Calculated properties

Q: What does DFT (PBEsol) give for MoPt2-type VNi₂ (+1% uniaxial strain along [001])?
A: The density of states within about 0.2 eV of the Fermi level is 0.849 states/eV per atom, the mean Fermi velocity is 3.472 10⁵ m/s, the energy relative to the unstrained cell is 0.937 meV/atom and the uniaxial stress, positive in tension is 2.776 GPa.

Q: What does DFT-LDA give for orthorhombic Co₂HfSi₂ (#69)?
A: The density of states within about 0.4 eV of the Fermi level is 0.571 states/eV per atom.